- ScTiGe (space group P4/nmm): PBEsol density 5.09 g/cm³, energy above competing phases -17 meV/atom, states at Fermi level 0.81 per eV per atom
- S1 Sb1 Se2 Zn1 (space group P-3m1, No. 164): r²SCAN+rVV10 density 5.12 g/cm³, energy above competing phases 142 meV/atom, cohesive energy 2.98 eV/atom, states at Fermi level 0.29 per eV per atom
- Bi2 O72 Pb35 Ti11 (space group Pm, No. 6): r²SCAN+rVV10 density 8.43 g/cm³, cohesive energy 4.81 eV/atom
- TaOBr3 (tantalum oxytribromide) (space group P42/mnm, No. 136): r²SCAN+rVV10 density 5.63 g/cm³, energy above competing phases -8 meV/atom, cohesive energy 4.78 eV/atom
- Cu3 In4 Ni8 Sn4 (space group Amm2, No. 38): r2SCAN density 8.85 g/cm³, energy above competing phases 96 meV/atom, cohesive energy 3.87 eV/atom, states at Fermi level 0.49 per eV per atom
- Bi1 K3 Te3 (space group P213, No. 198): r²SCAN+rVV10 density 4.34 g/cm³, energy above competing phases -13 meV/atom, cohesive energy 2.78 eV/atom
- Ca1 N2 Ta1 (space group R-3m, No. 166): r2SCAN density 8.61 g/cm³, energy above competing phases 16 meV/atom, cohesive energy 6.34 eV/atom, states at Fermi level 0.31 per eV per atom
- La6ZnSnN2 (space group Fm-3m): r2SCAN density 6.54 g/cm³, energy above competing phases 5 meV/atom, cohesive energy 4.76 eV/atom, states at Fermi level 0.41 per eV per atom